Calculated properties

Hf5ZrC4N2 [P3m1], neutral C-on-N antisite (site 1 of 2), 48-atom cell, from the pure elements by rVV10 (remark: doubtful: it includes the strain energy of another functional's geometry) => energy of formation 1.8 eV
monoclinic ordered InP0.5As0.5 [#6], In_P[0] (site 2 of 3), supercell size: 24 atoms, reference: pure elements by PET-OMat-S (machine-learned potential) => energy of formation 2.0 eV
tetragonal YRh2As2 (yttrium rhodium arsenide) [#129], v_Y[0], supercell size: 30 atoms, reference: pure elements by r²SCAN => energy of formation 4.0 eV
trigonal ordered ZnS0.125Se0.875 [#156], v_Zn[0] (site 3 of 8), supercell size: 48 atoms, reference: pure elements by r²SCAN+D3(BJ)-ATM (remark: doubtful: it includes the strain energy of another functional's geometry) => energy of formation 3.8 eV
trigonal AuAg8In3 intermetallic [#156], In_Au[0], supercell size: 48 atoms, reference: pure elements by HSE06 (remark: doubtful: it includes the strain energy of another functional's geometry) => energy of formation -0.4 eV
InGa2AlS6 [C2/c], neutral S vacancy (next to 1 Al, 1 Ga and 1 In), 40-atom cell, from the pure elements by r²SCAN => energy of formation 2.3 eV
trigonal Al6As3PSb2 [#156], v_Al[0] (site 5 of 6), supercell size: 48 atoms, reference: pure elements by PBEsol (remark: doubtful) => energy of formation 2.8 eV
cubic Mg3Y intermetallic [#221], Y_Mg[0], 32-atom supercell, Y-rich conditions by vdW-DF3-opt2 (remark: doubtful: it includes the strain energy of another functional's geometry) => energy of formation 0.2 eV
tetragonal RhPt intermetallic [#129], v_Pt[0], 32-atom supercell, Rh-rich conditions by r²SCAN => energy of formation 1.2 eV
PtV2Te6, neutral Pt-on-V antisite in a sheet, 27-atom cell, from the pure elements by HSE06 (remark: doubtful: it includes the strain energy of another functional's geometry) => energy of formation 0.2 eV
tetragonal TiRh4Al3 intermetallic [#123], v_Al[0] (site 3 of 3), supercell size: 32 atoms, reference: pure elements by PBEsol => energy of formation 2.1 eV
rhombohedral Ti3Nb3Ir2 intermetallic [#155], Ir_Ti[0], supercell size: 32 atoms, reference: pure elements by PET-OMat-S (machine-learned potential) => energy of formation 0.0 eV
tetragonal AuCu2GeTe4 [#121], Ge_i[0], supercell size: 32 atoms, reference: pure elements by SevenNet-l3i5 (machine-learned potential) => energy of formation 0.5 eV
trigonal CsRbHgF6 (cesium rubidium mercury fluoride) [#156], H_i[0], supercell size: 27 atoms, reference: pure elements by r²SCAN => energy of formation -3.4 eV
orthorhombic BaSr2AlO (barium strontium aluminum oxide) [#47], v_O[0], supercell size: 30 atoms, reference: pure elements by PBEsol => energy of formation 6.2 eV
triclinic TaWMo4P6 (tantalum tungsten molybdenum phosphide) [#1], v_Mo[0] (site 2 of 4), supercell size: 36 atoms, reference: pure elements by PET-OMat-S (machine-learned potential) => energy of formation 2.3 eV
MgZnGe3O8 [Cm], neutral H interstitial, 26-atom cell, from the pure elements by r²SCAN+rVV10 => energy of formation 2.1 eV
tetragonal bismuth sodium titanate [#99], Bi_i[0], supercell size: 30 atoms, reference: pure elements by TPSS (remark: doubtful: it includes the strain energy of another functional's geometry) => energy of formation 4.7 eV
GaAl2As2Sb [P1], neutral Al vacancy (site 3 of 4), 48-atom cell, from the pure elements by r²SCAN (remark: doubtful) => energy of formation 3.5 eV
tetragonal La2Cu3Ga4Ge (lanthanum copper gallium germanide) [#115], v_Cu[0] (4-fold site), supercell size: 40 atoms, reference: pure elements by LDA (remark: doubtful: it includes the strain energy of another functional's geometry) => energy of formation 0.7 eV
monoclinic ordered InGaS0.5Te2.5 [#8], v_Te[0] (next to 2 In), supercell size: 30 atoms, reference: pure elements by r²SCAN => energy of formation 0.9 eV
tetragonal Sr2In intermetallic [#139], In_Sr[0], 27-atom supercell, In-rich conditions by AM05 (remark: doubtful: it includes the strain energy of another functional's geometry) => energy of formation 0.2 eV
In2AlPAs2 [P3m1], neutral P vacancy (next to 3 Al and 1 In), 48-atom cell, from the pure elements by PBEsol (remark: doubtful) => energy of formation 3.0 eV
monoclinic Ga2InP2Sb [#8], In_Ga[0] (next to 2 P and 2 Sb), supercell size: 36 atoms, reference: pure elements by r²SCAN+D3(BJ) => energy of formation 0.4 eV
KAgZrF6 [P312], neutral H interstitial, 27-atom cell, from the pure elements by PBEsol => energy of formation 0.9 eV
tetragonal LaFeCoB2 (lanthanum iron cobalt boride) [#119], La_Fe[0], supercell size: 25 atoms, reference: pure elements by HSE06 (remark: doubtful: it includes the strain energy of another functional's geometry) => energy of formation 4.8 eV
tetragonal ordered Sn0.0625Si0.4375Ge0.5 [#111], Ge_Si[0] (site 4 of 4), supercell size: 32 atoms, reference: pure elements by r²SCAN => energy of formation 0.0 eV
hexagonal CaYPt4In2 intermetallic [#187], In_Y[0], supercell size: 32 atoms, reference: pure elements by r²SCAN+SOC (remark: doubtful: it includes the strain energy of another functional's geometry) => energy of formation 2.4 eV
rhombohedral Hf2RhAl3 intermetallic [#166], v_Al[0], supercell size: 24 atoms, reference: pure elements by r²SCAN+SOC => energy of formation 2.9 eV
tetragonal La2Ir4ZnGe3 (lanthanum iridium zinc germanide) [#115], H_i[0], supercell size: 30 atoms, reference: pure elements by r²SCAN+SOC (remark: doubtful: it includes the strain energy of another functional's geometry) => energy of formation 0.1 eV
cubic B3LiN6Sr4 [#229], v_B[0], supercell size: 28 atoms, reference: pure elements by r²SCAN => energy of formation 5.1 eV
orthorhombic RaHfS3 (radium hafnium sulfide) [#38], S_i[0], supercell size: 30 atoms, reference: pure elements by HSE06 (remark: doubtful: it includes the strain energy of another functional's geometry) => energy of formation 4.0 eV